First-principles data

Within r²SCAN, a neutral O vacancy in SnZrO4 (P2/c, monoclinic) (O-rich) is found to have a defect formation energy of 4.6 eV. In experiments on Cu2ZnGeTe4 (I-42m), the density is 6.067 g/cm³ (stannite, 300 K, X-ray). Within r²SCAN+rVV10, Cu2ZnGeTe4 (I-42m) is found to have a density of 6.00 g/cm³, an energy above competing phases of 13 meV/atom and a cohesive energy of 3.19 eV/atom. CoNbB3 (Cmcm, orthorhombic) was studied in r²SCAN, where its shear modulus equals 210 GPa and its Young's modulus equals 512 GPa. A Sn dopant on a Te site in Zn3HgTe4 (Pmn21, orthorhombic) was studied in r²SCAN+rVV10, against HSE06's band edges, where its defect's donor level, below the conduction-band bottom equals 1.37 eV, its defect's acceptor level, above the valence-band top equals 0.82 eV and its defect's deepest level, from the nearer band edge equals 0.82 eV. Within r²SCAN+rVV10, CoCeSb2 (P4/nmm, tetragonal) is found to have an energy of formation of -0.7 eV/atom. AuCaGe (Pnma, orthorhombic) was studied in r²SCAN, where its density equals 8.16 g/cm³, its energy above competing phases equals -46 meV/atom, its cohesive energy equals 3.92 eV/atom and its states at Fermi level equals 0.24 per eV per atom. SrNi2As2O8 (I41cd, tetragonal) was studied in r²SCAN+U, where its volume equals 12 Å³/atom. Within r²SCAN+rVV10, In3Se2S2 (C2/m) is found to have a density of 5.46 g/cm³, an energy above competing phases of 30 meV/atom and a cohesive energy of 3.47 eV/atom. chalcopyrite CdGeP2 (I-42d, tetragonal) was studied in an optimally tuned hybrid (PBE-based), where its tuned share of exact exchange at short range equals 19.4 % and its spread of the Wannier function that it's tuned on equals 4.09 Å². Within optB86b-vdW, β-HfNCl is found to have an energy of formation of -2.1 eV/atom. InBi3S6 (R3m, rhombohedral) was studied in r²SCAN, where its density equals 5.90 g/cm³ and its cohesive energy equals 3.16 eV/atom. Within r²SCAN, a (111)-oriented surface of PbB2Se4 (P21/c, monoclinic) is found to have a surface energy of 0.2 J/m2.